DFT results

- GeS₂ (germanium disulfide) [I4̄2d], Fe_Ge center, substituted fraction x = 1/16: r2SCAN net spin moment of the cell 4 μB, largest spin moment on one atom 3.141 μB